Simulation summary

With DFT (LDA), we obtain for β-quartz SiO2 a structural energy difference relative to the P41212 form of 4.85 meV atom⁻¹.